Simulation summary

compound  symmetry  case  method  remark  result
orthorhombic Sb2Se3  -  C replacing Se, Wyckoff 4c, CN = 3 (Sb), d_avg = 2.87 Å  DD-RSH-CAM  -  (+2/+4) CTL above the VBM 0.45 eV; (+2/+4) CTL below the CBM 0.93 eV; (-2/+2) CTL above the VBM 0.68 eV; (-2/+2) CTL below the CBM 0.69 eV
rhombohedral LiNbO3  R3c  F in an interstitial position  r2SCAN with HSE06 band edges  a lower state may be missing; the guest may have taken a host atom's site; the host's gap is unsure; the carriers probably lie mostly on the host's atoms  (+2/+3) CTL above the VBM 1.29 eV; (+2/+3) CTL below the CBM 3.74 eV; (+1/+2) CTL above the VBM 1.54 eV; (+1/+2) CTL below the CBM 3.49 eV; (-1/+1) CTL above the VBM 2.46 eV; (-1/+1) CTL below the CBM 2.57 eV
theta-Al2O3  -  Hf replacing Al, Al site with 6 O ligands, mean bond length 1.93 Å, net spin moment 0 μB when the charge is +1 and 1 μB when it is 0  r2SCAN  this method missed its lab check  (0/+1) CTL above the VBM 4.76 eV; (0/+1) CTL below the CBM 0.80 eV
ordered Ga0.75Al0.25P  P-43m  Co replacing Ga, ordered phase of the alloy  DD-RSH-CAM  less sure for a partly filled d or f shell; this method missed its lab check  (-1/0) CTL above the VBM 0.23 eV; (-1/0) CTL below the CBM 2.15 eV
InAl7N8  Cm  interstitial Au, an ordered alloy  HSE06  a lower state may be missing; spin-orbit coupling matters here, and is left out; less sure for a partly filled d or f shell; the host's gap may be too narrow; this method missed its lab check  (-1/+1) CTL above the VBM 4.10 eV; (-1/+1) CTL below the CBM 0.44 eV
an extra Ge atom in porous organosilicate glass (SiCOH) with two methyl groups to three Si  -  mean over cells' lowest sites  HSE06 on r2SCAN geometries  not checked against measurements; the glass is a bond-switching model  (+1/+2) CTL above the VBM 2.25 eV; (0/+1) CTL above the VBM 2.43 eV
InGaZnO4 (indium gallium zinc oxide)  P2/m  Mg replacing Zn neighboring N replacing O, with an ordered cation distribution, O site with local environment 2 Ga + 2 Zn, mean neighbour distance 1.99 Å, net spin moment 2 μB when the charge is +3 and 1 μB when it is +2, in a metastable geometry when it is +3  HSE06  one charge is never the lowest (negative U); the pair isn't bound at some charges  (+2/+3) CTL above the VBM 0.79 eV; (+2/+3) CTL below the CBM 2.23 eV
Ag_i in a-C:H with 36 at.% H  -  mean of per-cell minimum-energy sites  DD-PBE0 on r2SCAN geometries  not checked against measurements; the glass is a bond-switching model; charge or spin leaves the guest in some cells; an electronic state is unsure  (0/+1) CTL above the VBM 1.99 eV; (-1/0) CTL above the VBM 2.82 eV